Calculated properties

## β-ZrF4(100), top Zr atom (originally bonded to 6 F) carrying 4 C2H5 (the surface has 4 F fewer), 1.54 nm² cell
r²SCAN+rVV10 results
Bader atomic charge of Zr: 2.25 e
total Bader charge of the ligands: -1.98 e
outward movement of the Zr atom: 1.71 Å
minimum Zr-surface bond length: 2.21 Å
number of bonds still linking the Zr atom to the surface: 2